Calculated properties

Zn2PbSiSbP3 (No. 1)
functional: DFT-r2SCAN
formation enthalpy: -0.14 eV per atom